## beta-Lu<sub>2</sub>O<sub>7</sub>Si<sub>2</sub>, +1.5% biaxial strain in the (100) plane
GGA-PBEsol results
energy relative to the unstrained cell: 3.658 meV/atom
mean in-plane stress, positive in tension: 3.126 GPa

## Ga<sub>2</sub>HgSe<sub>2</sub> [R-3m, no. 166]
HSE06 hybrid DFT results
calculated band gap: 1.95 eV

## Ca<sub>3</sub>NP [P6<sub>3</sub>/mmc, no. 194]
DFT-LDA results
formation energy: -1.32 eV per atom

## NaLi3Sr2S4 [Cm]
PET-MAD-S 1.6 (machine-learned potential) results
shear modulus (Hill average): 28.05 GPa
Young's modulus (Hill average): 69.70 GPa
Poisson's ratio (Hill average): 0.242
longitudinal speed of sound in a polycrystal: 5.551 km/s
transverse speed of sound in a polycrystal: 3.237 km/s
elastic Debye temperature: 384.2 K

## Ba<sub>2</sub>Cu<sub>3</sub>O<sub>5</sub> [Cmmm, no. 65]
optPBE-vdW results
density of states within about 0.2 eV of the Fermi level: 0.351 states/eV per atom

## Al<sub>2</sub>CaO<sub>4</sub> [P2<sub>1</sub>/m, no. 11]
HSE06 hybrid DFT results
calculated band gap: 6.89 eV

## AgAuBaBi<sub>2</sub>Ca [C2/m, no. 12]
GGA-PBEsol results
density: 8.761 g/cm³
mean distance to the nearest neighbour: 2.995 Å
lattice constant a: 18.72 Å
lattice constant b: 4.849 Å
lattice constant c: 8.387 Å
β of the conventional cell: 116.3 °

## Ru7Cu [Cmm2]
GGA-PBEsol results
lowest optical phonon at the zone centre (negative if imaginary): 130.5 cm⁻¹
electron-phonon coupling constant λ: 0.506
electrons' mean free path at 300 K: 3.285 nm

## Hf<sub>2</sub>MoTl [Cmmm, no. 65]
PBEsol+DMFT results
largest lasting moment of a d shell in the paramagnet: 0.088 μB
largest instantaneous moment of a d shell: 1.675 μB
mass enhancement of the quasiparticles: 1.041

## Cu<sub>2</sub>LaLuO<sub>2</sub>S<sub>2</sub> [P4mm, no. 99]
r2SCAN meta-GGA results
static dielectric constant: 22.8

## rock salt InN, -0.8% biaxial strain in the (110) plane
rSCAN results
energy relative to the unstrained cell: 2.094 meV/atom
mean in-plane stress, positive in tension: -3.188 GPa

## GaAsS₄ [I4̄], pressurized to 3 GPa
r²SCAN0 results
calculated smallest direct gap: 4.103 eV

## Cd<sub>3</sub>Mg<sub>3</sub>Se<sub>5</sub>Te [P3m1, no. 156], -2.4% uniaxial strain along [0001]
HSE06 hybrid DFT results
calculated smallest direct gap: 1.477 eV
energy relative to the unstrained cell: 2.783 meV/atom
uniaxial stress, positive in tension: -1.258 GPa

## MoNZr<sub>2</sub> [Immm, no. 71]
PET-MAD-S 1.6 (machine-learned potential) results
formation energy: -0.75 eV per atom

## Br<sub>2</sub>ClIPb<sub>2</sub> [Pm, no. 6]
optPBE-vdW results
remark: doubtful: the cell and its end members may not have kept one structure
energy of mixing from PbBrI and PbBrCl in the P21/m structure: 14.34 meV/atom

## SnPbSi2 [R3m]
r2SCAN meta-GGA results
elastic Debye temperature: 234.8 K

## VNbWC3 [I4mm], +1.5% uniaxial strain along [100], other dimensions held
HSE06 hybrid DFT results
density of states within about 0.2 eV of the Fermi level: 0.356 states/eV per atom
energy relative to the unstrained cell: 4.676 meV/atom
uniaxial stress, positive in tension: 9.553 GPa

## C<sub>2</sub>Si<sub>5</sub>Sn [Amm2, no. 38]
rSCAN results
formation energy: 0.39 eV per atom

## Fe<sub>4</sub>PdV [F-43m, no. 216]
MACE-MPA-0 (machine-learned potential) results
remark: without LO-TO splitting
highest zone-center phonon: 294 cm⁻¹

## Al<sub>3</sub>GaLa<sub>4</sub>O<sub>12</sub> [P-1, no. 2]
HSE06 hybrid DFT results
density: 6.744 g/cm³
mean distance to the nearest neighbour: 2.009 Å
lattice constant a: 5.372 Å
lattice constant b: 5.394 Å
lattice constant c: 7.633 Å
mean distance from the La site to its 8 nearest neighbours: 2.601 Å

## RaPbTeO6 [P312]
r2SCAN meta-GGA results
lowest optical phonon at the zone centre (negative if imaginary): 73.89 cm⁻¹
mean electronic relative permittivity: 3.588
long-wavelength refractive index (mean over directions): 1.894
birefringence (extraordinary less ordinary index): -0.221

## Cd<sub>3</sub>LuY<sub>2</sub> [P-3m1, no. 164]
r2SCAN meta-GGA results
volume: 25.5 Å³ per atom

## CoNiTa [Imma, no. 74]
GGA-PBEsol results
bulk modulus: 264 GPa

## O<sub>2</sub>Sc [C2/m, no. 12]
PET-OMat-S+D3(BJ) (machine-learned potential) results
lowest optical phonon at the zone centre (negative if imaginary): 190.9 cm⁻¹